Simulation summary

formula; system; theory; remark; result
otherwise H-passivated Si(001)-2×1 surface; reaction SiH2I2(g) → SiH2I* + I* (dissociative adsorption) at the two atoms of one dimer (bare Si and bare Si), 2.36 nm² surface cell; r²SCAN+rVV10; not checked against measurements; "energy of adsorption before reaction, with negative values for bound states -0.66 eV; energy of reaction, from isolated reactants to product -2.77 eV"
amorphous SiO2 with 4.1 OH per nm²; "etch step (*O)SiCl3 + HF(g) → *OH + SiCl3F(g) (HF breaking the last Si-O back bond; once the site has reacted with 2 HCl), at the Si that starts bonded to O at 1.61, Cl at 2.01, Cl at 2.03 and Cl at 2.04 Å, whose 1.61 Å bond breaks, 1.45 nm² cell"; HSE06-D3(BJ)//r²SCAN+rVV10 with a CCSD(T) cluster correction; "not checked against measurements; one patch of a glass that a learned potential made; one site of one small amorphous model; the surface is metastable, as it has a lower form"; "energy change on adsorption of the intact reactant (negative if bound) -0.60 eV; reaction energy ΔEr (free reactants → free products) 0.00 eV; reaction energy from separated reactants to adsorbed products -0.32 eV"